Calculations on HgAg2GeSe2Te2 (Fmm2) (-3% [100] uniaxial strain) with LDA yield a calculated energy band gap of 0.0 eV.